r2SCAN+D3(BJ) predicts that an isolated sheet of 10H-lead iodide (1-layer) has an ionisation energy of 6.64 eV.

r2SCAN+rVV10 gives a sheet of Pt4SSe7 (space group Pm) (2 layers) (remark: doubtful) an ionisation energy of 5.50 eV.

PBE gives the (11-20) surface of O3-NaCoO2 (space group R-3m) (5.9 Å film) an ionisation energy of 3.37 eV.

PBE gives an isolated sheet of Zn2PCl (remark: doubtful) an ionisation energy of 4.05 eV.

revPBE+D3(BJ) gives the ordered In0.2Ga0.4Al0.4As(100) surface (space group I-4m2, #119) (t_film = 8.1 Å) an ionisation energy of 4.81 eV.

rev-vdW-DF2 predicts that an isolated sheet of BiSb3S3Te3 (space group Cm, #8) (1-layer) (remark: doubtful) has an ionisation energy of 5.53 eV.

HSE06 predicts that an isolated sheet of SnSSe (space group C2/m, #12) (1-layer) has an ionisation energy of 6.67 eV.

r2SCAN gives the rhombohedral germanium telluride(11-20) surface (t_film = 12.5 Å) an ionisation energy of 4.75 eV.

PBE gives the ordered Sc0.5Al0.5N(10-10) surface (space group R-3m, #166) (t_film = 3.5 Å) an ionisation energy of 4.22 eV.

PBE+D3(BJ) predicts that the ordered Mg0.5Cd0.5S(11-20) surface (space group P3m1, #156) (t_film = 6.2 Å) has an ionisation energy of 6.20 eV.

PBE+D3(BJ) predicts that a (10-10)-oriented slab of aluminum arsenide (AlAs) (ca. 14 Å thick) has an ionisation energy of 5.31 eV.

When AgBr (Fm-3m) is measured, the ionisation energy is 6 eV (photoemission threshold). PBE gives the (11-20) surface of wurtzite AgBr (space group P63mc) (17.4 Å film) an ionisation energy of 6.06 eV.